FePd6In (space group P4/mmm, tetragonal), nickel-on-iron substitution, 1 of 4 replaced by PBEsol+DMFT -> maximum PM-phase persistent d-shell moment 3.010 μB, maximum equal-time d-shell moment 3.120 μB